DFT results

ordered Sn$_{0.375}$Si$_{0.125}$Ge$_{0.5}$ [No. 215], (001) plane strained biaxially by +1.6%, remaining dimensions unchanged
functional: r²SCAN
near-Fermi-level density of states (DOS, window half-width ≈ 0.2 eV): 0.019 states/eV per atom

Ni$_{3}$Al$_{2}$ [No. 123]
functional: r²SCAN
near-Fermi-level density of states (DOS, window half-width ≈ 0.2 eV): 0.579 states/eV per atom
spin polarization near the Fermi level: -18.99 %
maximum atom-resolved spin moment: 0.465 μB